Crystal  Symmetry  Functional  Remark  ΔEf [eV per atom]
HfTa2MoC4  Pmm2  MS2  doubtful: it includes the strain energy of another functional's geometry  -0.5
Mn3Na2O4  C2/c  PBE+U  -  -1.8
In3Au2Sb  R3m  PBEsol  -  -0.2
barium manganite  P63mc  PBEsol  -  -2.4
AlGa2InSb4  Pmm2  PBEsol  -  -0.1
MoW3Se12  P4  PBEsol  -  -0.1
ZnCdO2  P3m1  vdW-DF-C09  -  -1.3
WMoN2  P3m1  PET-MAD-S 1.6 (machine-learned potential)  -  -0.4